C₂CaIrRu in I-4m2, #119 was studied in r2SCAN meta-GGA, where its dip position in the reflection spectrum equals 420 nm and its reflectance at the dip equals 31 %.